Simulation summary

Within r2SCAN+rVV10, a single NH3 molecule interacting with a perfect freestanding hexagonal SiO2 bilayer (at the transition state for passing through) is found to have a harmonic wavenumber of guest mode 7 in descending order of frequency (sheet held fixed) of 513 1/cm, a harmonic wavenumber of guest mode 8 in descending order of frequency (sheet held fixed) of 361 1/cm, a harmonic wavenumber of guest mode 9 in descending order of frequency (sheet held fixed) of 284 1/cm, a harmonic wavenumber of guest mode 10 in descending order of frequency (sheet held fixed) of 208 1/cm and an imaginary frequency along the path in the rigid-sheet approximation of 175 1/cm.
Within r2SCAN+rVV10, one H2O molecule on free-standing monolayer h-BN with a ten-atom hole (two fused rings) whose 8 rim atoms each carry one H (the relaxed defect's two sides differ, and one is called the upper, at the transition state for passing through) (remark: the molecule can also react with the sheet) is found to have a frozen-sheet ν̃_harm of the highest guest mode of 3883 1/cm, a harmonic frequency of the adsorbate's 2nd highest mode (frozen substrate) of 3793 1/cm, a 3rd highest harmonic vibrational frequency of the guest (sheet fixed) of 1614 1/cm, a harmonic wavenumber of guest mode 4 in descending order of frequency (sheet held fixed) of 304 1/cm, a harmonic wavenumber of guest mode 5 in descending order of frequency (sheet held fixed) of 197 1/cm and a harmonic wavenumber of guest mode 6 in descending order of frequency (sheet held fixed) of 158 1/cm.
free-standing porous graphene (ten atoms of two edge-sharing hexagons removed, all 8 rim atoms singly H-terminated) with one H2O molecule on it (at the transition state for passing through) was studied in r2SCAN+rVV10 (remark: within the noise), where its harmonic wavenumber of the guest with the sheet held still (8th highest mode, negative if imaginary) equals -30 cm-1 and its real wavenumber along the path with the sheet held still equals 39 cm-1.